{"formula": "otherwise Cl-covered Ge(001)-2×1", "case": "reaction C2H4(g) → C2H4* (addition to dangling bonds; one C atom bonds to each site) at the two atoms of one dimer (bare Ge and bare Ge), 2.56 nm² cell", "xc": "r2SCAN+rVV10", "length of the new C-Ge bond in the product (shorter of two) [Å]": 2.02, "length of the new C-Ge bond in the product (longer of two) [Å]": 2.02}